First-principles data

formula	case	method	remark	result
hydroxyl-terminated hexagonal La$_2$O$_3$(0001) with a surface OH density of 10.0 nm⁻²	surface O atom (bonded to 2 H and 2 La; donating 2 H bonds to O; 0.2 Å above the adsorbate-free surface's top heavy atom) beside reacted SiH2I2 (split into H2ISi (on O) and I (on La)), coverage 0.83 per nm²	r2SCAN ΔSCF on r2SCAN+rVV10 geometries	its lab check passed, but had no case like this; one of several forms of this termination; the surface is metastable, as it has a lower form; the substrate's O line converged slowly; other products may be lower	initial-state contribution to the substrate-referenced oxygen 1s binding-energy shift 2.16 eV
film of SiO$_2$ on (001) Si$_{0.5}$Ge$_{0.5}$ fully strained to Si	O atom (bonded to 2 Si at 1.62 to 1.65 Å with an angle of 150°; 3.2 Å from the defect's centre; 0.7 Å into the amorphous SiO2 from the interface) at a Si dangling bond (backed by three O) (charge 0; spin moment 1 μB; 3.2 Å into the amorphous SiO2 from the interface) in a stack	PBEsol ΔSCF on HSE06 geometries	atoms' shifts narrowly missed their lab check; one small model of the interface; the alloy is an ordered stand-in	O 1s chemical shift due to initial-state effects, relative to the same atom in the defect-free system 0.07 eV; contribution of final-state screening to the oxygen 1s XPS shift compared with the same atom without the defect -0.09 eV
amorphous SiO2 with 4.1 Si-CH3 per nm²	surface O atom (bonded to Si; 4.1 Å below the adsorbate-free surface's top heavy atom) beside intact adsorbed OH, coverage 0.69 per nm²	r2SCAN ΔSCF on r2SCAN+rVV10 geometries	its lab check passed, but had no case like this; one small patch, and a learned potential made the glass; at best metastable, as a reacted form is lower; a bond of the surface opens; about the mean of a spin-split line	initial-state contribution to the substrate-referenced oxygen 1s binding-energy shift 0.84 eV
Hf0.5Zr0.5O2/SiO2 on Si(001)	O atom (bonded to 2 Si at 1.64 to 1.67 Å with an angle of 141°; 3.4 Å from the defect's centre; 1.0 Å into the amorphous SiO2 from the Si/SiO2 interface at the channel's upper face) at a Si dangling bond (backed by three Si) (charge 0; spin moment 1 μB; 0.6 Å into the Si from the Si/SiO2 interface at the channel's upper face) in a stack	PBEsol ΔSCF on HSE06 geometries	atoms' shifts narrowly missed their lab check; one small model of the interface	O 1s chemical shift due to initial-state effects, relative to the same atom in the defect-free system 0.00 eV; contribution of final-state screening to the oxygen 1s XPS shift compared with the same atom without the defect -0.07 eV
bare GaN(10-10)	O atom (in O4Ru; bonded to Ru, and to 2 Ga of the surface) of reacted RuO4 (split into O3Ru (on Ga and N) and O (on Ga)), coverage 1.01 per nm²	r2SCAN ΔSCF on r2SCAN+rVV10 geometries	not checked against measurements; other products may be lower	initial-state term of ΔE$_B$(O 1s) relative to O attached to Ru in RuO$_4$ gas -2.74 eV